amorphous Si₄₀C₄₄H₆₀ (SiC:H, [H] = 42 at.%), reaction Si-H + H2S → Si-SH + H2 of one molecule with one Si-H bond, at one 1.5 Å bond picked for a low transition state, with the attacked Si bonded to 1 H and 3 C, and the leaving H to 1 Si, in the product by r2SCAN+rVV10 (remark: the glass is a bond-switching model) -> d(Si–S) between the attacked atom and the S from the molecule 2.16 angstrom